Computed values

Q: What does r2SCAN+rVV10 give for the removal of one surface atom as SiCl3(g) on (11-20) face of 4H-SiC, initially bare, after adsorbing 11.2 HCl per square nanometre (surface unit cell of 1.07 nm²) (remark: not checked against measurements; a rebuilt layer, which a real surface needn't reach; an upper bound)?
A: The E_removal (easiest site found, any ligands from the surface) is 3.80 eV.

Task: estimate the HSE06//r2SCAN+rVV10 result for the removal of one surface atom as SiCl4(g) on H-capped Si0.5Ge0.5(100)-(2×1) (one H per dimer atom) after uptake of 3.3 HCl per nm² (surface unit cell of 1.23 nm²) (remark: not checked against measurements; a rebuilt layer, which a real surface needn't reach; an upper bound; one random arrangement of the alloy).
Answer: E_removal (easiest site found, any ligands from the surface) 1.68 eV

Q: What does r2SCAN+rVV10 give for the removal of one surface atom as LaBr3(g) on 3.3 HBr nm⁻² on initially bare hexagonal La2O3(0001) (surface unit cell of 1.20 nm²) (remark: not checked against measurements; a rebuilt layer, which a real surface needn't reach; an upper bound)?
A: The E_removal (easiest site found, any ligands from the surface) is 8.41 eV.

Q: What does rev-vdW-DF2//r2SCAN+rVV10 give for the removal of one surface atom as NH3(g) on GaN(10-10) (one NH2 per top Ga, one H per top N) after HF adsorption of 1.0 nm⁻² (surface unit cell of 0.99 nm²) (remark: not checked against measurements; an upper bound)?
A: The E_removal (easiest site found, any ligands from the surface) is 0.37 eV.

Q: What does r2SCAN+rVV10 give for the removal of one surface atom as GeF(g) on Ge(111) with one H on every top Ge atom after H→F exchange of 2.4 per nm² (surface unit cell of 1.25 nm²) (remark: not checked against measurements; an upper bound)?
A: The E_removal (easiest site found, any ligands from the surface) is 4.90 eV.

Task: estimate the HSE06//r2SCAN+rVV10 result for the removal of one surface atom as AsCl3(g) on initially bare In0.5Ga0.5As(110), after adsorbing 16.5 Cl per nm² (1.46 nm² cell) (remark: not checked against measurements; a rebuilt layer, which a real surface needn't reach; an upper bound; the alloy is an ordered stand-in).
Answer: E_removal (easiest site found, any ligands from the surface) 0.88 eV

Task: estimate the rev-vdW-DF2//r2SCAN+rVV10 result for the removal of one surface atom as IrO3(g) on Ir(100) surface carrying 13.6 adsorbed oxygen atoms per nm², with no termination before adsorption (surface unit cell of 1.18 nm²) (remark: not checked against measurements; an upper bound).
Answer: E_removal (easiest site found, any ligands from the surface) 4.09 eV

Task: estimate the r2SCAN+rVV10 result for the removal of one surface atom as SrBr2(g) on tetragonal SrTiO3(001) (SrO termination), clean at the outset, after O→Br exchange of 5.0 O per nm² with 2 Br per O removed (surface unit cell of 1.21 nm²) (remark: not checked against measurements; a rebuilt layer, which a real surface needn't reach; an upper bound).
Answer: E_removal (easiest site found, any ligands from the surface) 3.40 eV

Q: What does r2SCAN+rVV10 give for the removal of one surface atom as SiF2(g) on F-adsorbed Si(111) (θ = 19.5 F/nm², clean starting surface: 2×2 with adatoms and rest atoms) (surface unit cell of 1.53 nm²) (remark: not checked against measurements; a rebuilt layer, which a real surface needn't reach; an upper bound)?
A: The E_removal (easiest site found, any ligands from the surface) is 2.36 eV.

Task: estimate the HSE06//r2SCAN+rVV10 result for the removal of one surface atom as SiCl4(g) on α-quartz SiO2(0001) with 9.7 geminal silanols per nm², after replacing 9.7 OH per nm² by Cl (surface unit cell of 1.44 nm²) (remark: not checked against measurements; a rebuilt layer, which a real surface needn't reach; an upper bound).
Answer: E_removal (easiest site found, any ligands from the surface) 0.66 eV

Q: What does RPBE//r2SCAN+rVV10 give for the removal of one surface atom as ZnCl2(g) on reorganized amorphous InGaZnO4 surface with OH termination after HCl adsorption to a coverage of 5.2 nm⁻² (surface unit cell of 1.16 nm²) (remark: not checked against measurements; a rebuilt layer, which a real surface needn't reach; an upper bound; one patch of a glass that a learned potential made)?
A: The E_removal (easiest site found, any ligands from the surface) is 1.12 eV.

Q: What does HSE06//r2SCAN+rVV10 give for the removal of one surface atom as ZrF4(g) on fluorinated monoclinic ZrO2(001), with 7.5 bridging F per nm², after replacing 1.9 O per nm² by 2 F each (1.07 nm² cell) (remark: not checked against measurements; a rebuilt layer, which a real surface needn't reach; an upper bound)?
A: The E_removal (easiest site found, any ligands from the surface) is 3.36 eV.

Q: What does rev-vdW-DF2//r2SCAN+rVV10 give for the removal of one surface atom as H2O(g) on pristine rutile SnO2(110) after adsorption of 7.0 HBr/nm² (surface unit cell of 1.29 nm²) (remark: not checked against measurements; a rebuilt layer, which a real surface needn't reach; an upper bound; sensitive to the slab's thickness)?
A: The E_removal (easiest site found, any ligands from the surface) is 0.55 eV.

Task: estimate the r2SCAN+rVV10 result for the removal of one surface atom as InCl3(g) on surface formed by adsorbing HCl on bare InP(110) at an areal density of 6.1 nm⁻² (surface unit cell of 1.47 nm²) (remark: not checked against measurements; a rebuilt layer, which a real surface needn't reach; an upper bound).
Answer: E_removal (easiest site found, any ligands from the surface) 1.89 eV

Task: estimate the RPBE//r2SCAN+rVV10 result for the removal of one surface atom as TaO2(g) on Ta(110) surface carrying 19.6 adsorbed oxygen atoms per nm², with no termination before adsorption (surface unit cell of 0.92 nm²) (remark: not checked against measurements; a rebuilt layer, which a real surface needn't reach; an upper bound).
Answer: E_removal (easiest site found, any ligands from the surface) 7.37 eV

Q: What does HSE06//r2SCAN+rVV10 give for the removal of one surface atom as H2O(g) on pristine rutile GeO2(110) after adsorption of 5.6 HCl/nm² (surface unit cell of 1.07 nm²) (remark: not checked against measurements; an upper bound; sensitive to the slab's thickness)?
A: The E_removal (easiest site found, any ligands from the surface) is 0.84 eV.

Q: What does RPBE//r2SCAN+rVV10 give for the removal of one surface atom as RhBr3(g) on Rh(111) surface carrying 4.0 adsorbed bromine atoms per nm², with no termination before adsorption (surface unit cell of 0.75 nm²) (remark: not checked against measurements; an upper bound; its electronic state is in doubt; r2SCAN+rVV10's magnetism here may be an artefact)?
A: The E_removal (easiest site found, any ligands from the surface) is 5.84 eV.

Q: What does RPBE//r2SCAN+rVV10 give for the removal of one surface atom as WO2Cl2(g) on initially bare monoclinic WO3(001), after adsorbing 3.7 HCl per nm² (1.08 nm² cell) (remark: not checked against measurements; an upper bound)?
A: The E_removal (easiest site found, any ligands from the surface) is 0.61 eV.

Task: estimate the rev-vdW-DF2//r2SCAN+rVV10 result for the removal of one surface atom as Nb(g) on Nb(110) surface carrying 19.6 adsorbed hydrogen atoms per nm², with no termination before adsorption (surface unit cell of 0.92 nm²) (remark: not checked against measurements; an upper bound).
Answer: E_removal (easiest site found, any ligands from the surface) 8.88 eV

Task: estimate the RPBE//r2SCAN+rVV10 result for the removal of one surface atom as GaCl3(g) on surface formed by adsorbing HCl on bare GaAs(110) at an areal density of 4.4 nm⁻² (surface unit cell of 1.35 nm²) (remark: not checked against measurements; an upper bound).
Answer: E_removal (easiest site found, any ligands from the surface) 1.94 eV

Q: What does rev-vdW-DF2//r2SCAN+rVV10 give for the removal of one surface atom as AgBr(g) on Ag(111) surface carrying 1.2 adsorbed bromine atoms per nm², with no termination before adsorption (surface unit cell of 0.86 nm²) (remark: not checked against measurements; an upper bound)?
A: The E_removal (easiest site found, any ligands from the surface) is 3.33 eV.

Q: What does RPBE//r2SCAN+rVV10 give for the removal of one surface atom as W(g) on W(110) surface carrying 4.7 adsorbed sulfur atoms per nm², with no termination before adsorption (surface unit cell of 0.85 nm²) (remark: not checked against measurements; an upper bound)?
A: The E_removal (easiest site found, any ligands from the surface) is 8.51 eV.